Compound  Symmetry  Case  Functional  Remark  Formation energy [eV]
barium arsenide Ba4As  No. 87  neutral arsenic vacancy (V_As), 25-atom simulation cell, Ba-rich chemical potentials  PET-OMat-S (machine-learned potential)  -  0.48
In5Al intermetallic  No. 65  neutral indium vacancy (V_In) (site 3 of 3), 36-atom simulation cell, In-rich chemical potentials  PBEsol  doubtful  0.18
P2 Sb2 Ti3 Zr1  No. 156  neutral titanium antisite on the antimony site (Ti_Sb) (next to 6 Ti), relative to the pure elements, supercell of 32 atoms  r2SCAN  -  3.85
Mg5Zn  P4/mmm  neutral Mg vacancy (site 2 of 3), 54-atom cell, Zn-rich  LDA  doubtful: it includes the strain energy of another functional's geometry  0.96
calcium copper silicide Ca3Cu4Si2  No. 12  neutral calcium vacancy (V_Ca) (13-fold site), relative to the pure elements, supercell of 27 atoms  PET-OMat-S (machine-learned potential)  -  2.25
Ba3Au intermetallic  No. 63  neutral hydrogen interstitial (H_i), 24-atom simulation cell, Au-rich chemical potentials  MS-B86bl  doubtful: it includes the strain energy of another functional's geometry  -0.65
tin germanide SnGe4  No. 8  neutral germanium vacancy (V_Ge) (site 8 of 8), 30-atom simulation cell, Ge-rich chemical potentials  LDA  doubtful: it includes the strain energy of another functional's geometry  2.04
MgAu2Bi intermetallic  No. 123  neutral magnesium antisite on the gold site (Mg_Au), relative to the pure elements, supercell of 32 atoms  PET-MAD-S 1.6 (machine-learned potential)  -  0.12
Ti2TaMo6 intermetallic  No. 12  neutral molybdenum vacancy (V_Mo) (14-fold site), relative to the pure elements, supercell of 27 atoms  r2SCAN+rVV10  -  3.82
cadmium zinc sulfide Cd3ZnS4  No. 6  neutral cadmium vacancy (V_Cd) (site 2 of 6), relative to the pure elements, supercell of 32 atoms  SevenNet-l3i5+D3(BJ) (machine-learned potential)  -  3.23
In3Ga4P3As4  R3m  neutral In-on-Ga antisite (site 4 of 4), 42-atom cell, from the pure elements  HSE06  doubtful: it includes the strain energy of another functional's geometry  0.28
ZrPd6Bi intermetallic  No. 123  neutral palladium antisite on the bismuth site (Pd_Bi), relative to the pure elements, supercell of 32 atoms  r2SCAN-L  doubtful: it includes the strain energy of another functional's geometry  -0.23
rubidium thallium bromide RbTlBr3  No. 148  neutral thallium vacancy (V_Tl) (site 1 of 2), relative to the pure elements, supercell of 40 atoms  PET-OMAD-S+D3(BJ) (machine-learned potential)  -  1.30
α-cristobalite GeO2  No. 92  neutral germanium vacancy (V_Ge), 24-atom simulation cell, O-rich chemical potentials  optB86b-vdW  doubtful: it includes the strain energy of another functional's geometry  6.04
hafnium zirconium niobium telluride HfZr2NbTe8  No. 2  neutral tellurium antisite on the zirconium site (Te_Zr), relative to the pure elements, supercell of 24 atoms  PET-OMAD-S (machine-learned potential)  doubtful: it includes the strain energy of another functional's geometry  3.69
TiTa2Nb5 intermetallic  No. 139  neutral niobium antisite on the titanium site (Nb_Ti), relative to the pure elements, supercell of 32 atoms  r2SCAN  -  -0.22
Mg3Zn8Al intermetallic  No. 8  neutral aluminum antisite on the magnesium site (Al_Mg) (next to 1 Al, 3 Mg and 12 Zn), relative to the pure elements, supercell of 36 atoms  OFR2  doubtful: it includes the strain energy of another functional's geometry  0.73
As3 Ga7 Sb4  No. 8  neutral arsenic vacancy (V_As) (site 2 of 3), relative to the pure elements, supercell of 42 atoms  LDA  doubtful: it includes the strain energy of another functional's geometry  2.77
Sc3In5 intermetallic  No. 65  neutral indium vacancy (V_In) (site 3 of 3), 32-atom simulation cell, In-rich chemical potentials  HSE06  doubtful: it includes the strain energy of another functional's geometry  1.63
Rh2Ni5Al7 intermetallic  No. 10  neutral aluminum antisite on the nickel site (Al_Ni) (site 2 of 3), relative to the pure elements, supercell of 28 atoms  SOGGA  -  1.57
Y3In4 intermetallic  No. 148  neutral boron interstitial (B_i), 28-atom simulation cell, Y-rich chemical potentials  PBEsol  -  1.33
Fr3TeSe  P-6  neutral Se vacancy, 30-atom cell, from the pure elements  HSE06  doubtful: it includes the strain energy of another functional's geometry  1.04
calcium molybdenum oxide CaMo2O4  No. 63  neutral molybdenum vacancy (V_Mo), relative to the pure elements, supercell of 42 atoms  HSE06  doubtful: it includes the strain energy of another functional's geometry  -1.43
C8 Si5 W3  No. 6  neutral tungsten vacancy (V_W) (site 1 of 3), relative to the pure elements, supercell of 64 atoms  r2SCAN  -  1.56